r2SCAN+rVV10 run on Tl2Te3 in C2/c finished: shear modulus = 10.6 GPa, Young's modulus = 28.1 GPa, Poisson ratio = 0.32, density = 7.88 g/cm³, hydrostatic bulk modulus = 25.5 GPa, universal anisotropy index = 0.59 [experiment: Tl2Te3 (monoclinic, Cc): density = 7.988 g/cm³ (X-ray density, X-ray diffraction)]
r2SCAN meta-GGA run on Zr5MoZn4 in P4/mmm finished: shear modulus = 46.4 GPa, Young's modulus = 123 GPa, Poisson ratio = 0.33, density = 7.29 g/cm³, hydrostatic bulk modulus = 117 GPa, universal anisotropy index = 0.41
r2SCAN meta-GGA run on Sr2RhInN in P4/mmm, no. 123 finished: shear modulus = 23.2 GPa, Young's modulus = 62.1 GPa, Poisson ratio = 0.34, density = 5.80 g/cm³, hydrostatic bulk modulus = 54.7 GPa, universal anisotropy index = 17
r2SCAN meta-GGA run on Ba5Si6 in Cmmm, no. 65 finished: shear modulus = 23.5 GPa, Young's modulus = 59.0 GPa, Poisson ratio = 0.25, density = 4.35 g/cm³, hydrostatic bulk modulus = 40.0 GPa, universal anisotropy index = 1.3